RPBE on r2SCAN geometries gives Nb on Ni's site in Ni3Si (Pm-3m) (rich limits set by the pure elements or spontaneous vacancies, ignoring other compounds) (remark: not checked against measurements) a solution energy (Ni-rich, Nb from bulk Nb) of 1.01 eV and a solution energy (Si-rich, Nb from bulk Nb) of 0.44 eV.